Crystal & Space group & Method & Result \\
\hline
Rb2SrPuBr8 & #2 & r2SCAN+U & E_above_hull 56 meV per atom; volumetric mass density 4.04 g/cm3 \\
Cs2PdHg2H4 & #139 & r²SCAN & n(Cs 5p) per atom summed over filled states 6.0; occupied Cs 5p band center relative to the valence band maximum -9.99 eV; n(Pd 4d) per atom summed over filled states 9.3; occupied Pd 4d band center relative to the valence band maximum -3.48 eV; n(Hg 5d) per atom summed over filled states 10; occupied Hg 5d band center relative to the valence band maximum -7.34 eV \\